Simulation summary

| Formula | Case | Functional | Remark | Tail-group tilt (from surface normal) [°] |
|---|---|---|---|---|
| pristine (-111) facet of monoclinic-phase ZrO2 | ordered monolayer of the thiol C6H6S (R-SH → RS* + H*, R = phenyl, H* on a surface anion), coverage 2.25 molecules nm⁻², 1 per surface cell | rev-vdW-DF2 | this kind of calculation missed its lab check; such tilts were far too large | 57 |
| clean Cu(111) | ordered monolayer of the alcohol C4H10O (R-OH → RO* + ½ H2, R = butyl), coverage 3.64 molecules nm⁻², 1 per surface cell | rev-vdW-DF2 | this kind of calculation missed its lab check; such tilts were far too large | 51 |
| clean Co(0001) | ordered monolayer of the carboxylic acid C12H24O2 (R-COOH → RCOO* + ½ H2, R = undecyl), coverage 3.81 molecules nm⁻², 1 per surface cell | rev-vdW-DF2 | this kind of calculation missed its lab check; such tilts were far too large | 48 |
| adsorbate-free TiN(100) | ordered monolayer of the thiol C4H10S (R-SH → RS* + ½ H2, R = butyl), coverage 3.74 molecules nm⁻², 1 per surface cell | rev-vdW-DF2 | this kind of calculation missed its lab check; such tilts were far too large | 57 |